glassy S64Sb24Si12 by a learned potential (remark: the network and its density may be an artifact of the potential) => average coordination number 2.502
Zn4In2O7 (No. 194), electrons in the conduction band by r2SCAN + spin-orbit coupling => 900 K Seebeck coefficient when doped to 1e+20 carriers per cubic centimeter -88 uV/K
6H silicon carbide (0001)B/cubic gallium nitride (111)A stack by r2SCAN+rVV10 with HSE06 band edges => band offset VBM(SiC) − VBM(GaN) 0.86 eV, band offset CBM(SiC) − CBM(GaN) 0.77 eV
RbHgTe (No. 44) by r2SCAN+rVV10 => EFG V_zz (Hg) -9.30 ×10²¹ V/m², EFG asymmetry parameter η at the Hg site 0.10, magnitude of the Hg quadrupole coupling constant 87.0 MHz, maximum mercury nuclear quadrupole resonance (NQR) frequency 43.6 MHz
CuAu2InTe4 (No. 121) by r2SCAN+rVV10 => EFG V_zz (Au) -4.43 ×10²¹ V/m², EFG asymmetry parameter η at the Au site 0.00
V5Ga (No. 65) by r2SCAN + spin-orbit coupling => MAE/V 0.017 MJ/m³, E_MCA 0.0021 meV per magnetic atom
alpha-Si3N4, rhenium-on-silicon substitution (ReSi), on the 6c site with fractional coordinates (0.08, 0.51, 0) by r2SCAN with HSE06 band edges => photoluminescence linewidth at 300 K for recombination of a conduction-band electron with the defect in charge state +1 0.58 eV
AlB2-type CrB2 (P6/mmm) by r2SCAN + spin-orbit coupling => MAE/V 0.12 MJ/m³, E_MCA 0.018 meV per magnetic atom
SrAlF5 (No. 14), beryllium-on-aluminum substitution (BeAl), Wyckoff position 4e (0.3, 0.21, 0.66), at the chemical potential limit most favorable to the defect by r2SCAN with HSE06 band edges => E_form (E_F at midgap) -0.50 eV
AuH3SI3 (No. 7), 197Au Mössbauer spectrum by r2SCAN+rVV10 => ΔE_Q(Au) -2.06 mm/s, EFG V_zz (Au) -19.2 ×10²¹ V/m², EFG asymmetry parameter η at the Au site 0.24
CrSiSe2F (P4/mmm) by r2SCAN + spin-orbit coupling => MAE/V -0.061 MJ/m³, E_MCA -0.034 meV per magnetic atom
Pd(NO3)2 (No. 14), at a temperature of 300 K by r2SCAN+rVV10 => median group velocity of heat-carrying phonons along the direction of lowest thermal conductivity 1.2 km s⁻¹, median phonon scattering time for heat-carrying modes in the direction of poorest heat conduction 6.8 ps
gallium nitride/InxGa1−xN (x = 0.125) interface, strained to GaN (10−10) by HSE06 + spin-orbit coupling (remark: this method failed a lab check: barrier for holes) => band offset VBM(GaN) − VBM(In0.125Ga0.875N) -0.130 eV
Mg2V2O7 (P-1), Si on V's site, site 2i at 0.36 0.29 0.86, in the growth that favours it most by r2SCAN with HSE06 band edges => E_form (E_F at midgap) 1.18 eV
AgAlGe2O6 (No. 15) by r2SCAN with HSE06 band edges (remark: only lower bounds) => p-type Fermi-level pinning energy relative to the valence band maximum 0.69 eV
FeNiIr2 (No. 119) by r²SCAN => EFG V_zz (Fe) -0.26 ×10²¹ V/m²
NaCrSnSe4 (Pm) by r2SCAN + spin-orbit coupling => orbital moment of Cr with magnetisation in the [1 0 0.04] direction -0.002 μB, m_orb(Cr) for M ∥ b -0.005 μB
WFeAl (No. 107) by r2SCAN + spin-orbit coupling => MAE/V 0.70 MJ/m³, E_MCA 0.18 meV per magnetic atom
BaCrOsO6 (P312) by r²SCAN => EFG V_zz (Os) -22.7 ×10²¹ V/m², EFG asymmetry parameter η at the Os site 0.00, magnitude of the Os quadrupole coupling constant 473 MHz, maximum osmium nuclear quadrupole resonance (NQR) frequency 236 MHz
NASICON-type SrZr4(PO4)6, niobium-on-zirconium substitution (NbZr), Wyckoff 6c, x = 0, y = 0, z = 0.36, in the chemical potential limit that most favors the defect by r2SCAN with HSE06 band edges => formation energy in the +1 charge state with the Fermi level at the valence band maximum -3.64 eV, formation energy in the 0 charge state with the Fermi level at the valence band maximum 0.59 eV, formation energy in the -1 charge state with the Fermi level at the valence band maximum 5.85 eV, formation energy in the -2 charge state with the Fermi level at the valence band maximum 12.05 eV
Tl2HgNpBr6 (R3) by r2SCAN+U => EFG V_zz (Hg) -0.021 ×10²¹ V/m², EFG asymmetry parameter η at the Hg site 0.00, magnitude of the Hg quadrupole coupling constant 0.200 MHz, maximum mercury nuclear quadrupole resonance (NQR) frequency 0.100 MHz
ErMg(100) on top of niobium arsenide (001) by r2SCAN+rVV10 (remark: the work of separation and contact potential missed their lab checks) => work per unit area to separate the interface into two free surfaces 2.51 J/m2, ΔΦ (ErMg relative to NbAs) -1.37 eV
Ag3OsCl2F6 (No. 12) by r²SCAN => EFG V_zz (Os) 5.05 ×10²¹ V/m², EFG asymmetry parameter η at the Os site 0.89, magnitude of the Os quadrupole coupling constant 105 MHz, maximum osmium nuclear quadrupole resonance (NQR) frequency 59.1 MHz
Na2CeNdSe4 (No. 10) by r2SCAN+rVV10 shifted to the HSE06 gap => zero-frequency electronic refractive index 2.19, high-frequency dielectric constant 4.80, real refractive index (589 nm) 2.27, long-wavelength Δn 0.111, birefringence Δn at 589 nm 0.133, direct absorption onset at α = 1 μm⁻¹ 2.84 eV
VPtGa (No. 65) by r²SCAN => EFG V_zz (Pt) 18.5 ×10²¹ V/m², EFG asymmetry parameter η at the Pt site 0.72
amorphous Ga29Se55S16 by r²SCAN => zero-frequency dielectric constant 10.171
SrAgAs (P63/mmc) by GW (G0W0 from HSE06) => computed energy gap 0.5 eV
SrGaTaO5 (No. 15), tungsten-on-tantalum substitution (WTa), at the defect's most favorable μ limit by r2SCAN with HSE06 band edges => formation energy in the +1 charge state with the Fermi level at the valence band maximum -2.93 eV, formation energy in the 0 charge state with the Fermi level at the valence band maximum 1.04 eV, formation energy in the -1 charge state with the Fermi level at the valence band maximum 5.55 eV, formation energy in the -2 charge state with the Fermi level at the valence band maximum 10.70 eV
K5Na3Mo4O16 (P1), K on Na's site, site 1a at 0.34 0.67 0.68, in the growth that favours it most by r2SCAN with HSE06 band edges => formation energy in the +1 charge state with the Fermi level at the valence band maximum -1.13 eV, formation energy in the 0 charge state with the Fermi level at the valence band maximum 0.00 eV
Cs6I5 (C2/m) by HSE06 => computed energy gap 0.6 eV
La2SiO5 (P21/c) by GW (G0W0 from r2SCAN) => computed smallest direct gap 6.91 eV, computed E_g (with SOC) 6.85 eV, computed minimum direct band gap with spin-orbit coupling 6.89 eV; vs experiment: optical gap 4.94 eV (undoped, indirect-allowed Tauc plot, diffuse reflectance)
FeCr2Se4 (No. 12), (110) facet, terminated by Se over Cr, from the bulk band edges by HSE06 => VBM depth below vacuum 5.8 eV